Simulation summary

| Compound | Space group | Method | Volume per atom [Å³/atom] |
|---|---|---|---|
| RbAgZnO2 | I4mm | N12 | 18.8 |